Formula	Case	Theory	Remark	Log10 of the rate constant of the reaction from the adsorbed state in s⁻¹ (400 °C)
monoclinic HfO₂(001) after amination to coverages of 3.8 nm⁻² bridging NH₂ and 3.8 nm⁻² bridging OH	reaction O-H* + MoO2Cl2 → O-MoO2Cl* + HCl at a full inhibitor layer of aniline (bound by aniline + NH2* → C6H6N* + NH3; 3.8 per nm²), 1.06 nm² slab cell, gas phase at 10 Pa	transition-state theory on HSE06-D3(BJ)//r2SCAN+rVV10	not checked against measurements; from a constrained structure, not a true saddle; the slab has a lower form; with estimated vibrations	-1.9